Relaxed structures from a DFT study of interstitial K in GaAlSb2 (P-4m2)

They can include metastable forms and reference structures, such as a clean host or a free molecule. Learned potentials proposed many of the starting structures, and made any amorphous part.

A periodic cell (Al12Ga12KSb24, charge +1), relaxed in r2SCAN+rVV10:
49
Lattice="-4.3383 -8.6766 -6.1288 4.3383 -8.6766 6.1288 -8.6766 4.3383 6.1288" pbc="T T T"
Al -6.531 -6.538 -3.048
Al -2.168 -11.007 -2.899
Al -2.165 -6.341 -2.91
Sb -6.375 -4.333 -1.588
Sb -6.494 -8.683 -1.496
Sb -2.193 -13.131 -1.402
Sb -2.163 -8.667 -1.435
Sb -2.153 -4.224 -1.4
Ga -8.491 -4.347 -0.103
Ga 0.009 -13.002 0.043
Ga -4.346 -8.675 0.05
Ga 0.023 -8.664 0.038
Ga 0.037 -4.354 0.06
Ga -4.331 -4.333 0.092
Sb -4.345 -10.85 1.548
Sb -0.01 -10.833 1.529
K -10.831 -4.344 1.532
Sb -8.629 -2.119 1.548
Sb -0.034 -15.157 1.55
Sb -8.628 -6.568 1.556
Sb -4.339 -6.515 1.568
Sb -0.017 -6.511 1.554
Sb -4.352 -2.16 1.576
Sb -0.042 -2.206 1.572
Al -6.521 -10.828 3.065
Al -2.17 -10.811 3.066
Al 2.153 -10.85 3.058
Al -6.493 -6.516 3.12
Al -2.173 -6.505 3.103
Al 2.16 -6.503 3.057
Al -6.501 -2.151 3.125
Al -2.194 -2.181 3.12
Sb -6.507 -13.024 4.531
Sb -6.524 -8.69 4.633
Sb -2.195 -8.672 4.625
Sb 2.033 -8.678 4.551
Sb -6.513 -4.335 4.626
Sb -2.195 -4.349 4.64
Sb -6.503 0.012 4.65
Ga 4.17 -8.688 6.019
Ga -4.356 -8.656 6.141
Ga -4.324 -0.027 6.145
Ga -0.056 -8.688 6.172
Ga -0.058 -4.35 6.189
Ga -4.358 -4.346 6.157
Sb -4.356 -6.511 7.664
Sb -0.025 -6.524 7.682
Sb -4.347 -2.18 7.664
Al -2.195 -6.541 9.197

A periodic cell (Al12Ga12KSb24, charge -1), relaxed in r2SCAN+rVV10:
49
Lattice="-4.3383 -8.6766 -6.1288 4.3383 -8.6766 6.1288 -8.6766 4.3383 6.1288" pbc="T T T"
Al -6.534 -6.543 -3.09
Al -2.187 -11.037 -2.933
Al -2.185 -6.296 -2.94
Sb -6.277 -4.338 -1.696
Sb -6.513 -8.692 -1.541
Sb -2.153 -8.66 -1.495
Sb -2.188 -13.125 -1.417
Sb -2.124 -4.228 -1.393
Ga 0.01 -12.999 0.046
Ga -4.342 -8.666 -0.008
Ga -8.344 -4.349 -0.048
Ga -4.351 -13.048 0.085
Ga -4.293 -4.313 0.081
Sb -0.039 -15.148 1.529
Sb -4.359 -10.823 1.507
Sb -0.012 -10.82 1.499
Sb -4.357 -6.519 1.534
Sb -0.019 -6.515 1.517
K -10.763 -4.338 1.454
Sb -0.045 -2.205 1.547
Sb -8.668 -6.68 1.584
Sb -4.375 -2.127 1.552
Sb -8.666 -2.012 1.571
Al -6.533 -10.839 3.026
Al -2.175 -10.815 3.02
Al -6.511 -6.546 3.094
Al -2.178 -6.497 3.065
Al -2.196 -2.196 3.081
Al -6.522 -2.111 3.099
Sb -6.432 -13.03 4.451
Sb 2.037 -8.689 4.483
Sb -6.536 -8.707 4.611
Sb -2.226 -8.674 4.584
Sb -6.47 -4.329 4.551
Sb -2.146 -4.35 4.614
Sb -6.5 0.026 4.635
Ga -0.055 -8.693 6.099
Ga -4.386 -8.645 6.116
Ga -8.612 -4.325 6.113
Ga -4.315 -4.341 6.139
Ga -4.335 -0.046 6.123
Ga -8.611 -0.004 6.2
Sb -4.378 -6.521 7.617
Sb -4.365 -2.171 7.63
Sb -0.046 -6.578 7.661
Al -6.526 -6.546 9.161
Al -2.22 -6.541 9.159
Al -6.524 -2.146 9.159
Ga -4.456 -4.342 12.075

A periodic cell (Al12Ga12KSb24, atomic moments summing to 0.4 μB), relaxed in r2SCAN+rVV10:
49
Lattice="-4.3383 -8.6766 -6.1288 4.3383 -8.6766 6.1288 -8.6766 4.3383 6.1288" pbc="T T T"
Al -6.535 -6.532 -3.05
Al -2.175 -11.025 -2.905
Al -2.171 -6.318 -2.912
Sb -6.342 -4.337 -1.6
Sb -6.508 -8.687 -1.508
Sb -2.163 -8.664 -1.453
Sb -2.185 -13.129 -1.388
Sb -2.139 -4.226 -1.378
Ga -8.461 -4.348 -0.076
Ga -4.351 -8.672 0.036
Ga -4.376 -13.03 0.086
Ga 0.013 -13.002 0.064
Ga 0.051 -4.352 0.081
Ga -4.311 -4.327 0.107
Sb -4.353 -10.834 1.548
Sb -0.013 -10.828 1.53
K -10.823 -4.342 1.519
Sb -0.038 -15.147 1.561
Sb -8.648 -6.605 1.567
Sb -4.347 -6.521 1.567
Sb -0.017 -6.516 1.551
Sb -0.046 -2.213 1.575
Sb -8.65 -2.082 1.556
Sb -4.363 -2.145 1.578
Al 2.151 -10.87 3.06
Al -6.528 -10.832 3.063
Al -2.172 -10.819 3.066
Al -6.503 -6.525 3.118
Al -2.174 -6.497 3.1
Al 2.158 -6.49 3.06
Al -2.195 -2.193 3.116
Al -6.513 -2.14 3.123
Sb -6.487 -13.025 4.515
Sb 2.026 -8.683 4.527
Sb -6.533 -8.694 4.634
Sb -2.21 -8.671 4.617
Sb -6.492 -4.333 4.613
Sb -2.172 -4.348 4.645
Sb -6.507 0.016 4.651
Ga 4.178 -8.684 6.012
Ga -4.372 -8.651 6.139
Ga -4.335 -0.032 6.144
Ga -0.06 -8.691 6.154
Ga -8.641 -4.326 6.158
Ga -4.334 -4.346 6.17
Sb -4.366 -6.522 7.659
Sb -0.035 -6.546 7.682
Sb -4.356 -2.169 7.66
Al -2.204 -6.538 9.194

A periodic cell (Al24Ga24KSb48, charge +1), relaxed in r2SCAN+rVV10:
97
Lattice="8.6766 0 -12.2576 4.3383 13.0149 -6.1288 8.6766 4.3383 12.2576" pbc="T T T"
Sb 10.848 8.662 -13.777
Sb 10.858 13.011 -13.788
Sb 15.187 13.013 -13.726
Ga 8.691 13.01 -12.265
Ga 12.994 8.666 -12.232
Ga 13.003 13.012 -12.24
Sb 8.637 2.224 -10.735
Sb 8.682 6.525 -10.731
Sb 13.023 6.504 -10.722
Sb 8.693 10.842 -10.75
Sb 13.035 10.838 -10.738
Sb 17.353 15.176 -10.74
Al 6.513 6.51 -9.196
Al 10.851 6.54 -9.202
Al 10.862 10.825 -9.223
Al 15.199 10.844 -9.192
Al 15.193 15.183 -9.188
Al 10.855 2.351 -9.068
Sb 6.515 13.011 -7.76
Sb 6.509 4.346 -7.652
Sb 6.515 8.674 -7.653
Sb 10.861 8.69 -7.656
Sb 15.197 8.681 -7.654
Sb 10.995 13.018 -7.735
Sb 15.222 13.012 -7.655
Sb 10.863 4.463 -7.55
Ga 8.866 13.016 -6.263
Ga 4.346 4.334 -6.135
Ga 8.653 4.348 -6.104
Ga 13.069 4.355 -6.089
Ga 8.691 8.646 -6.149
Ga 13.03 8.688 -6.14
Ga 13.083 13.019 -6.108
Ga 17.376 13.011 -6.126
Sb 4.355 2.166 -4.622
Sb 8.695 2.173 -4.612
Sb 4.343 6.49 -4.604
Sb 8.682 6.509 -4.595
Sb 13.017 6.537 -4.601
Sb 4.298 10.781 -4.603
Sb 8.736 10.785 -4.606
Sb 13.038 10.845 -4.608
Sb 17.367 10.844 -4.608
K 6.517 13.013 -4.629
Sb 13.034 15.186 -4.599
Sb 17.351 15.177 -4.604
Al 6.523 2.195 -3.093
Al 2.176 6.501 -3.066
Al 6.511 6.471 -3.074
Al 10.852 6.509 -3.057
Al 15.188 6.551 -3.084
Al 10.885 10.832 -3.051
Al 15.202 10.85 -3.068
Al 15.194 15.183 -3.055
Al 10.882 15.19 -3.045
Al 19.502 15.168 -3.05
Al 6.517 10.661 -2.937
Sb 15.053 4.34 -1.612
Sb 2.169 4.336 -1.524
Sb 6.517 4.327 -1.518
Sb 10.828 4.338 -1.526
Sb 10.865 8.67 -1.51
Sb 15.188 8.691 -1.519
Sb 10.851 13.008 -1.526
Sb 15.188 13.012 -1.526
Sb 6.524 8.546 -1.423
Ga 17.18 4.332 -0.134
Ga 8.677 4.334 0.008
Ga 12.967 4.335 0.02
Ga 4.344 4.369 -0.018
Ga 8.725 8.655 0.046
Ga 13.028 8.672 0.013
Ga 17.354 8.714 -0.01
Ga 8.697 13.005 0.012
Ga 13.021 13.005 -0.008
Ga 17.357 13.015 -0.008
Sb 4.398 2.228 1.525
Sb 8.688 6.486 1.547
Sb 13.01 6.504 1.531
Sb 8.692 10.839 1.53
Sb 13.023 10.845 1.523
Sb 13.014 15.175 1.506
Al 10.847 15.15 3.04
Al 15.192 15.15 3.022
Al 6.515 6.51 3.074
Al 10.854 6.499 3.082
Al 15.166 6.514 3.078
Al 10.86 10.836 3.064
Sb 6.529 4.344 4.614
Sb 10.859 4.333 4.613
Sb 10.855 8.674 4.606
Sb 10.855 13.002 4.601
Ga 8.693 4.341 6.134
Ga 8.688 8.684 6.121
Ga 13.018 12.975 6.116
Sb 8.68 6.518 7.641
Al 10.856 6.536 9.154

A periodic cell (Al12Ga12KSb24, charge +1), relaxed in HSE06:
49
Lattice="-4.3383 -8.6766 -6.1288 4.3383 -8.6766 6.1288 -8.6766 4.3383 6.1288" pbc="T T T"
Al -6.529 -6.538 -3.047
Al -2.165 -11.007 -2.898
Al -2.165 -6.341 -2.913
Sb -6.373 -4.332 -1.593
Sb -6.497 -8.685 -1.503
Sb -2.196 -13.133 -1.409
Sb -2.161 -8.666 -1.441
Sb -2.156 -4.226 -1.407
Ga -8.493 -4.345 -0.105
Ga 0.007 -12.999 0.041
Ga -4.347 -8.673 0.047
Ga 0.023 -8.666 0.042
Ga 0.035 -4.351 0.058
Ga -4.332 -4.335 0.096
Sb -0.007 -10.835 1.538
K -10.831 -4.344 1.532
Sb -0.035 -15.155 1.554
Sb -4.346 -10.847 1.551
Sb -8.629 -6.565 1.56
Sb -4.336 -6.517 1.576
Sb -0.018 -6.508 1.557
Sb -4.353 -2.157 1.58
Sb -0.04 -2.209 1.58
Sb -8.627 -2.121 1.556
Al -6.518 -10.827 3.066
Al -2.171 -10.812 3.064
Al 2.155 -10.85 3.059
Al -6.493 -6.517 3.117
Al -2.171 -6.505 3.104
Al 2.16 -6.503 3.055
Al -6.498 -2.151 3.127
Al -2.194 -2.181 3.117
Sb -6.511 -13.026 4.524
Sb 2.035 -8.677 4.545
Sb -6.522 -8.689 4.627
Sb -2.198 -8.674 4.618
Sb -6.517 -4.337 4.619
Sb -2.193 -4.348 4.635
Sb -6.501 0.013 4.644
Ga 4.17 -8.69 6.023
Ga -4.357 -8.658 6.145
Ga -4.325 -0.029 6.149
Ga -0.058 -8.685 6.17
Ga -0.059 -4.352 6.193
Ga -4.36 -4.343 6.155
Sb -4.357 -6.508 7.668
Sb -0.022 -6.527 7.69
Sb -4.344 -2.182 7.673
Al -2.195 -6.542 9.194

A periodic cell (Al12Ga12KSb24, net moment 1 μB), relaxed in HSE06:
49
Lattice="-4.3383 -8.6766 -6.1288 4.3383 -8.6766 6.1288 -8.6766 4.3383 6.1288" pbc="T T T"
Al -6.533 -6.535 -3.05
Al -2.174 -11.019 -2.908
Al -2.17 -6.326 -2.913
Sb -6.349 -4.338 -1.612
Sb -6.509 -8.686 -1.508
Sb -2.192 -13.12 -1.405
Sb -2.163 -8.668 -1.447
Sb -2.146 -4.232 -1.396
Ga -8.458 -4.344 -0.076
Ga -4.352 -8.672 0.039
Ga 0.005 -13.002 0.057
Ga -4.317 -4.327 0.099
Ga 0.042 -4.349 0.073
Sb -0.01 -10.833 1.534
K -10.819 -4.341 1.518
Sb -0.039 -15.142 1.568
Sb -4.35 -10.838 1.553
Sb -8.641 -6.611 1.579
Sb -4.346 -6.517 1.571
Sb -0.012 -6.508 1.556
Sb -0.049 -2.217 1.583
Sb -8.646 -2.072 1.571
Sb -4.361 -2.146 1.58
Al 2.152 -10.867 3.059
Al -6.527 -10.833 3.06
Al -2.169 -10.818 3.063
Al -6.499 -6.526 3.123
Al -2.172 -6.499 3.099
Al 2.16 -6.494 3.062
Al -2.197 -2.19 3.117
Al -6.509 -2.14 3.124
Sb -6.491 -13.025 4.503
Sb 2.031 -8.685 4.527
Sb -6.532 -8.697 4.63
Sb -2.21 -8.672 4.615
Sb -6.495 -4.332 4.61
Sb -2.177 -4.348 4.638
Sb -6.508 0.012 4.647
Ga 4.179 -8.684 6.011
Ga -4.373 -8.65 6.142
Ga -4.337 -0.033 6.148
Ga -0.058 -8.687 6.153
Ga -0.04 -4.357 6.212
Ga -8.639 -4.326 6.165
Ga -4.338 -4.346 6.17
Sb -4.364 -6.521 7.665
Sb -0.032 -6.545 7.691
Sb -4.355 -2.171 7.665
Al -2.203 -6.541 9.195

A periodic cell (Al12Ga12KSb24, charge -1), relaxed in HSE06:
49
Lattice="-4.3383 -8.6766 -6.1288 4.3383 -8.6766 6.1288 -8.6766 4.3383 6.1288" pbc="T T T"
Al -6.533 -6.547 -3.095
Al -2.188 -11.035 -2.935
Al -2.18 -6.3 -2.94
Sb -6.271 -4.341 -1.715
Sb -6.518 -8.691 -1.545
Sb -2.164 -8.662 -1.5
Sb -2.191 -13.121 -1.42
Sb -2.127 -4.229 -1.402
Ga 0.009 -13.01 0.045
Ga -4.349 -8.67 -0.006
Ga -8.331 -4.351 -0.045
Ga -4.361 -13.043 0.081
Ga -4.301 -4.317 0.074
Sb -0.033 -15.159 1.541
Sb -4.36 -10.825 1.52
Sb -0.009 -10.822 1.497
Sb -4.36 -6.52 1.538
Sb -0.014 -6.514 1.524
K -10.751 -4.337 1.455
Sb -0.04 -2.194 1.545
Sb -8.669 -6.686 1.604
Sb -4.373 -2.134 1.558
Sb -8.667 -2.001 1.583
Al -6.537 -10.848 3.03
Al -2.17 -10.813 3.017
Al -6.51 -6.547 3.1
Al -2.179 -6.496 3.062
Al -2.19 -2.193 3.076
Al -6.522 -2.111 3.102
Sb -6.441 -13.031 4.459
Sb 2.034 -8.691 4.479
Sb -6.536 -8.712 4.604
Sb -2.222 -8.671 4.579
Sb -6.47 -4.328 4.553
Sb -2.153 -4.348 4.605
Sb -6.503 0.027 4.629
Ga -0.055 -8.693 6.104
Ga -4.387 -8.644 6.115
Ga -8.619 -4.322 6.11
Ga -4.315 -4.345 6.142
Ga -4.341 -0.039 6.125
Ga -8.616 -0.001 6.196
Sb -4.369 -6.524 7.624
Sb -4.361 -2.169 7.627
Sb -0.047 -6.572 7.663
Al -6.525 -6.546 9.156
Al -2.217 -6.535 9.164
Al -6.518 -2.145 9.159
Ga -4.456 -4.335 12.071

A periodic cell (Al12Ga12KSb24, charge +1), relaxed in DD-RSH-CAM:
49
Lattice="-4.3383 -8.6766 -6.1288 4.3383 -8.6766 6.1288 -8.6766 4.3383 6.1288" pbc="T T T"
Al -6.53 -6.538 -3.049
Al -2.166 -11.001 -2.903
Al -2.163 -6.35 -2.91
Sb -6.373 -4.335 -1.598
Sb -6.498 -8.684 -1.508
Sb -2.197 -13.123 -1.42
Sb -2.164 -8.671 -1.433
Sb -2.157 -4.23 -1.42
Ga -8.491 -4.345 -0.103
Ga 0.005 -13.001 0.038
Ga 0.028 -8.665 0.045
Ga -4.353 -8.675 0.052
Ga 0.033 -4.352 0.055
Ga -4.329 -4.333 0.092
Sb -0.011 -10.838 1.539
K -10.835 -4.344 1.534
Sb -0.035 -15.153 1.56
Sb -4.344 -10.848 1.559
Sb -8.621 -6.565 1.566
Sb -4.335 -6.515 1.577
Sb -0.013 -6.507 1.563
Sb -4.35 -2.157 1.582
Sb -0.046 -2.21 1.582
Sb -8.627 -2.12 1.558
Al 2.152 -10.851 3.054
Al -6.52 -10.83 3.065
Al -2.169 -10.812 3.067
Al -6.486 -6.517 3.122
Al -2.17 -6.503 3.103
Al 2.161 -6.502 3.057
Al -6.496 -2.152 3.123
Al -2.196 -2.182 3.119
Sb -6.511 -13.023 4.531
Sb 2.03 -8.68 4.537
Sb -6.523 -8.693 4.622
Sb -2.197 -8.672 4.613
Sb -6.511 -4.335 4.616
Sb -2.192 -4.348 4.631
Sb -6.503 0.009 4.638
Ga 4.159 -8.688 6.022
Ga -4.357 -8.658 6.143
Ga -4.326 -0.026 6.147
Ga -0.059 -8.685 6.17
Ga -0.056 -4.351 6.193
Ga -4.357 -4.345 6.158
Sb -4.354 -6.511 7.676
Sb -0.024 -6.526 7.693
Sb -4.346 -2.179 7.674
Al -2.193 -6.539 9.2

A periodic cell (Al12Ga12KSb24, net moment 1 μB), relaxed in DD-RSH-CAM:
49
Lattice="-4.3383 -8.6766 -6.1288 4.3383 -8.6766 6.1288 -8.6766 4.3383 6.1288" pbc="T T T"
Al -6.533 -6.532 -3.049
Al -2.173 -11.025 -2.904
Al -2.172 -6.318 -2.915
Sb -6.341 -4.336 -1.614
Sb -6.511 -8.689 -1.524
Sb -2.162 -8.663 -1.468
Sb -2.188 -13.131 -1.403
Sb -2.142 -4.228 -1.394
Ga -8.463 -4.346 -0.078
Ga -4.352 -8.67 0.034
Ga -4.376 -13.032 0.09
Ga 0.012 -13 0.062
Ga -4.311 -4.329 0.111
Ga 0.049 -4.35 0.079
Sb -0.011 -10.83 1.547
K -10.823 -4.342 1.519
Sb -0.039 -15.144 1.573
Sb -4.354 -10.832 1.56
Sb -8.649 -6.602 1.579
Sb -4.345 -6.523 1.584
Sb -0.018 -6.514 1.564
Sb -0.044 -2.216 1.592
Sb -8.648 -2.084 1.573
Sb -4.364 -2.142 1.591
Al 2.153 -10.87 3.061
Al -6.526 -10.832 3.064
Al -2.173 -10.819 3.063
Al -6.503 -6.525 3.116
Al -2.172 -6.496 3.101
Al 2.158 -6.491 3.057
Al -2.195 -2.193 3.113
Al -6.511 -2.14 3.125
Sb -6.49 -13.027 4.5
Sb 2.027 -8.682 4.512
Sb -6.531 -8.693 4.619
Sb -2.213 -8.673 4.601
Sb -6.495 -4.335 4.598
Sb -2.171 -4.347 4.63
Sb -6.506 0.017 4.636
Ga 4.178 -8.686 6.016
Ga -4.373 -8.653 6.143
Ga -4.336 -0.034 6.148
Ga -0.062 -8.689 6.152
Ga -8.642 -4.328 6.162
Ga -4.336 -4.343 6.168
Sb -4.367 -6.519 7.671
Sb -0.033 -6.549 7.699
Sb -4.353 -2.171 7.677
Al -2.204 -6.539 9.192

A periodic cell (Al12Ga12KSb24, charge -1), relaxed in DD-RSH-CAM:
49
Lattice="-4.3383 -8.6766 -6.1288 4.3383 -8.6766 6.1288 -8.6766 4.3383 6.1288" pbc="T T T"
Al -6.536 -6.548 -3.094
Al -2.189 -11.032 -2.934
Al -2.181 -6.303 -2.94
Sb -6.273 -4.341 -1.716
Sb -6.519 -8.693 -1.554
Sb -2.166 -8.662 -1.505
Sb -2.187 -13.123 -1.427
Sb -2.124 -4.228 -1.409
Ga 0.011 -13.012 0.047
Ga -4.352 -8.671 -0.008
Ga -8.33 -4.351 -0.046
Ga -4.357 -13.043 0.083
Ga -4.298 -4.318 0.079
Sb -0.034 -15.165 1.547
Sb -4.361 -10.823 1.526
Sb -0.011 -10.823 1.504
Sb -4.359 -6.523 1.544
Sb -0.018 -6.514 1.53
K -10.756 -4.338 1.457
Sb -8.668 -6.675 1.607
Sb -0.042 -2.186 1.553
Sb -4.374 -2.133 1.564
Sb -8.665 -2.013 1.586
Al -6.535 -10.848 3.031
Al -2.173 -10.813 3.018
Al -6.507 -6.544 3.099
Al -2.179 -6.494 3.062
Al -2.192 -2.195 3.077
Al -6.52 -2.115 3.103
Sb -6.434 -13.03 4.463
Sb 2.031 -8.689 4.467
Sb -6.539 -8.711 4.593
Sb -2.223 -8.671 4.57
Sb -6.468 -4.329 4.55
Sb -2.148 -4.348 4.6
Sb -6.505 0.027 4.62
Ga -0.056 -8.692 6.103
Ga -4.387 -8.648 6.111
Ga -8.62 -4.323 6.11
Ga -4.311 -4.345 6.141
Ga -4.341 -0.035 6.122
Ga -8.613 0.002 6.199
Sb -4.369 -6.526 7.629
Sb -4.359 -2.166 7.634
Sb -0.048 -6.572 7.671
Al -6.524 -6.547 9.153
Al -2.217 -6.532 9.166
Al -6.518 -2.143 9.155
Ga -4.46 -4.337 12.068
